DFT results

compound & space group & system & method & remark & band gap at the r2SCAN maximum stress [eV] \\
\hline
SiC & P63mc & 6H, relaxed (pure) shear in the (0001)[2-1-10] system & HSE06 on r2SCAN geometries & on a coarse k-mesh that may miss the band edges & 0.80 \\